We ran r²SCAN+rVV10 on Ca1 Te1 (P63/mmc, #194) and found that its hole eff. mass (ab plane) is 0.45 m0 and its effective hole mass along the crystallographic c axis is 0.71 m0.